At the r²SCAN+rVV10 level, Lu on the Cd site (Lu_Cd) in rock salt CdO (with 25% lutetium) shows a density of states within about 0.4 eV of the Fermi level of 0.099 states/eV per atom.
At the DFT (PBEsol) level, a (010)-oriented Cl₃CsK₂ surface [Immm] (d_slab = 6.6 Å) shows an electron affinity of 1.14 eV.
At the PBEsol+DMFT level, FeLiO₆Pb₂ [R3] shows a largest lasting moment of a d shell in the paramagnet of 1.270 μB, a largest instantaneous moment of a d shell of 1.841 μB and a mass enhancement of the quasiparticles of 3.254.
According to DFT (PBEsol), In on the Ge site (In_Ge) in Al₄CoGe₂Sc₂ [I4/mmm] (1 of 8 replaced) has a density of states within about 0.4 eV of the Fermi level of 0.321 states/eV per atom.
At the TASK level, ClSbSe [P2₁/m] shows a calculated widest gap near the Fermi level of 1.650 eV and a calculated gap between filled and empty levels of 1.650 eV.
According to HSE06+D3(BJ), P on the S site (P_S) (1-fold site) in BiOS₂Sb [P4/nmm] (with 5% phosphorus) (remark: doubtful) has a calculated widest gap near the Fermi level of 0.506 eV.
According to hybrid DFT (HSE06), CaPbSn₂Te₄ [Imma] has a calculated band gap of 0.89 eV.
According to optB88-vdW, S on the N site (S_N) (next to 2 Fe) in Ca₂FeN₂ [C2/m] (1 of 12 replaced) (remark: not the ground state; doubtful: it includes the strain energy of another functional's geometry) has a substitution energy of 0.17 eV.
At the HSE06+D3 level, a nanosheet of Se₂Zr [P6₃mc] (layer count 1) shows a mean distance to the nearest neighbour of 2.687 Å, a height between the outermost atoms of 3.131 Å and a lattice constant a of 3.782 Å.
At the HSEsol level, Cd₄Mg₂S₂Se₃Te [Cm] (remark: doubtful: it includes the strain energy of another functional's geometry) shows an energy of mixing from Mg2Cd4Se5Te and Mg2Cd4S5Te in the Cm structure of -1.557 meV/atom.
At the hybrid DFT (HSE06) level, a nanosheet of HfNbS₈Sn₂ shows a work function of 5.75 eV.
At the PET-OMAD-S (machine-learned potential) level, CuHfSi₂ [P4/nmm] shows a volume of 14.8 Å³ per atom.
At the MS1 level, C₂NZr₄ [Cmmm] (remark: doubtful: it includes the strain energy of another functional's geometry) shows an energy of mixing from Zr4N3 and Zr4C3 in the Cmmm structure of -12.54 meV/atom.
At the DFT (r2SCAN) level, Ge substituting for In in Mg2La3In [C2/m] (1 in 4) shows a lattice constant a of 5.536 Å, a lattice constant b of 16.74 Å, a lattice constant c of 3.994 Å, a mean distance from the doped site to its 8 nearest neighbours of 3.248 Å and a change in volume per atom of -1.661 %.
At the rVV10 level, Bi₂U [P4/nmm] (remark: not the ground state) shows a density of states within about 0.2 eV of the Fermi level of 2.084 states/eV per atom, a spin polarisation near the Fermi level of 79.37 % and a largest spin moment on one atom of 2.042 μB. In the lab, Bi2U (P4/nmm) shows an ordered moment of 2.1 μB (for U, 80 K).
According to hybrid DFT (HSE06), a (110)-oriented GaNi₂Ti surface [P4/mmm] (d_slab = 6.4 Å) (remark: doubtful: it includes the strain energy of another functional's geometry) has a surface energy of 1.48 J/m².